Simulation summary

## BaY2Ag3, (110) film, about 8 Å thick (on the ordered crystal's own axes), with Sr for the outermost Ba
r2SCAN results
work function φ: 3.0 eV